DFT results

## SnGe8C (Cm), neutral Ge self-interstitial (Ge_i), 30-atom cell, from the pure elements
HSE06 results
remark: doubtful: it includes the strain energy of another functional's geometry
formation energy: -0.54 eV

## ordered Cd0.125Zn0.875O (Pmm2)
optB88-vdW results
theoretical widest gap in the density of states around E_F: 0.659 eV
theoretical ε(lowest unoccupied) − ε(highest occupied): 0.659 eV

## Ga3InCu(0 1 0) slab (P2_1/m), 5.8 Å film
HSEsol results
theoretical band gap: 0.00 eV

## AlCo8Nb3 (P3m1)
PBEsol results
D(E) averaged from about 0.4 eV below to about 0.4 eV above E_F: 1.315 states/eV per atom
spin polarisation near the Fermi level: -6.83 %
maximum local spin moment: 0.490 Bohr magnetons

## AgAu4Mn(1 0 1) slab (P4/mmm), 12.5 Å film
WC results
remark: not the ground state; doubtful: it includes the strain energy of another functional's geometry
surface energy γ: 1.40 J/m2

## Ni (R-3m), neutral single vacancy (V_Ni) (site 1 of 2), 27-atom cell, from the pure elements
MEAM (force field) results
formation energy: 1.49 eV

## Ag2H2F5(0 1 0) slab (Immm), 9.6 Å film
HSE06 results
D(E) averaged from about 0.2 eV below to about 0.2 eV above E_F: 0.277 states/eV per atom

## PdScP (Pnma), neutral antisite Pd on the Sc sublattice (Pd_Sc), 24-atom cell
LDA results
theoretical ε(lowest unoccupied) − ε(highest occupied): 0.000 eV